bare Mo(110) versus amorphous SiO2 with 4.1 OH per nm², initial uptake of MoO2Cl2 after the inhibitor 1,3-dimethylimidazol-2-ylidene (100 Pa; a full layer wherever it stays), precursor at 10 Pa; transition-state theory on rev-vdW-DF2//r2SCAN+rVV10 (no better than guessing on published processes) (remark: this method missed its lab check on sticking probabilities; first steps on ideal surfaces, not a film's selectivity; one patch of a glass that a learned potential made; the slab has a lower form; this approach missed its lab check on selectivity; uptake on Mo(110) may be too high); log10 of the uptake rate ratio of Mo(110) to SiO2 at 250 °C: 4.0